First-principles data

When HfVSb (I4/mmm, No. 139) is calculated with HISS+SOC, the density of states N(E) averaged over approximately E$_{F}$ ± 0.2 eV is 0.164 states/eV per atom. When MgCo$_{2}$BiO$_{6}$ (R3, No. 146) is calculated with r2SCAN, the density of states N(E) averaged over approximately E$_{F}$ ± 0.2 eV is 0.383 states/eV per atom. We ran LDA on BaCo$_{2}$Ge (P6$_{3}$/mmc, No. 194) (pressurized to 6 GPa) and found that its density of states N(E) averaged over approximately E$_{F}$ ± 0.2 eV is 1.207 states/eV per atom, its DOS spin polarization near E$_{F}$ is -32.54 % and its maximum local spin moment is 0.333 μB. We ran SCAN on TiRu$_{4}$Ge$_{3}$ (Pmmm, No. 47) and found that its density of states N(E) averaged over approximately E$_{F}$ ± 0.2 eV is 0.189 states/eV per atom.